DFT results

DFT (r2SCAN) run on BeSe (#129), -1% uniaxial strain parallel to [100] finished: calculated smallest direct gap = 3.194 eV; vs experimental value: unstrained BeSe (zincblende, F-43m): smallest direct gap = 5.5 eV (direct gap at zone centre)
hybrid DFT (HSE06) run on KZrSbO5 (C2/c) finished: calculated smallest direct gap = 3.652 eV
DFT-LDA run on ordered In0.25Ga0.75Se0.875S0.125 (#156) finished: calculated smallest direct gap = 0.526 eV
B3PW91 run on CdHg2In3Sb3Se3 (#8) finished: calculated smallest direct gap = 0.456 eV